Simulation summary

[optB88-vdW] TaPtS4 (space group P2/m): mean atomic volume = 20 Å3/atom